Computed values

crystal & theory & remark & Δ$_r$H(298 K) [kJ/mol] \\
\hline
vapor-phase conversion of WCl$_5$ and SiH$_3$ into WCl$_4$ and SiH$_3$Cl by an abstraction mechanism & PBE0-D3(BJ)//ωB97X-D3(BJ) & the same calculation in ωB97M-V missed its lab check on transition metals' reaction enthalpies; strong spin-orbit coupling is left out & -189.4 \\